Computed values

| crystal | system | functional | remark | result |
|---|---|---|---|---|
| wurtzite AlN co-doped with B (4.17% of cation sites) and Y (4.17% of cation sites) | zero external stress, random alloy modelled by one Al$_{44}$B$_{2}$Y$_{2}$N$_{48}$ SQS | HSE | the same calculation in r2SCAN+rVV10 missed its lab check | high-frequency dielectric constant perpendicular to the c axis 4.29; out-of-plane optical dielectric constant (parallel to c) 4.44 |
| bare InN(10$\bar{1}$0) surface | reaction Ge (adatom) + In (top layer) → Ge (top layer) + In (adatom) (incorporation of an adatom), lateral cell area of 1.61 nm² | rev-vdW-DF2//r2SCAN+rVV10 | not checked against measurements; includes a rearrangement of the surface | incorporation energy E$_{inc}$, negative for favourable incorporation -1.11 eV |
| clean RuAl(110) | surface Al atom (bonded to 6 Ru and 3 Al, and to Cl of the adsorbate; level with the adsorbate-free surface's top heavy atom; one of 2 alike) beside reacted SiMe2Cl2 (split into C2H6Si (on Ru) and 2 × Cl (on Al and Ru)), surface coverage 1.00 nm⁻² | RPBE ΔSCF on r2SCAN+rVV10 geometries | its lab check passed, but had no case like this; its calibration, in a metal, may not carry over; other products may be lower | Al 2p3/2 core-level binding energy relative to E$_{F}$ (calibrated against one experimental peak) 72.30 eV |
| gaseous HfI3 | - | ωB97M-V//PBE0-D3(BJ) | - | spin multiplicity 2S+1 of the electronic ground state 2 |
| gas-phase electron-impact dissociative ionization e + HOCO → C(OH)⁺ + O + 2e | parent molecule: hydroxyformyl radical | CCSD(T)//ωB97X-D3(BJ) | not checked against measurements | thermochemical threshold E$_{th}$(0 K) 14.45 eV |
| reaction Pt(MeCp)(CH3)3* + O* → Pt(MeCp)(CH2)(CH3)2* + OH* on Pt(111) | - | r2SCAN+rVV10//rev-vdW-DF2 | the same calculation in rev-vdW-DF2 missed its lab check | energy barrier measured from the isolated adsorbed reactants 1.58 eV |
| SiFI on Si-terminated Mo$_{3}$Si(110) | - | rev-vdW-DF2 | this method missed its lab check | energy of formation from HF(g), SiH$_{4}$(g), HI(g) and H$_{2}$(g) -3.06 eV |
| Al$_{2}$SiO$_{5}$ in non-crystalline form | one H2 molecule | r2SCAN+rVV10 | not checked against measurements; a learned potential made the glass; in some cells counted from a lower form of the glass | median diffusion activation energy E$_{D}$ (5 cells, maximum along the most favourable pathway through the glass, measured from the most stable site) 1.29 eV; E$_{top}$ − E$_{site}$ for diffusion, ZPE included (highest point of the easiest path through the glass above the lowest-energy site, 5-cell median) 1.32 eV |